## aminated monoclinic HfO2(001) slab with 3.8 NH2 and 3.8 OH per nm², both in bridge sites, Mo atom (in ClMoO2; bonded to 2 O and Cl, and to 2 O and N of the surface) of the adsorbed product of the step N-H* + MoO2Cl2 → N-MoO2Cl* + HCl, coverage 0.95 per nm²
r2SCAN+rVV10 results
remark: the surface is metastable, as it has a lower form; the product may have lower forms
height z (z = 0 at the top heavy atom of the adsorbate-free surface): 0.9 angstrom

## clean (110) surface of molybdenum, C atom (bonded to O and 2 C, and to Mo of the surface; C-O 1.46 Å, C-C 1.47 to 1.50 Å, C-surface Mo 2.16 Å) of intact adsorbed hexafluoroacetylacetone (enol), coverage 0.89 per nm²
r2SCAN+rVV10 results
height z (z = 0 at the top heavy atom of the adsorbate-free surface): 2.1 angstrom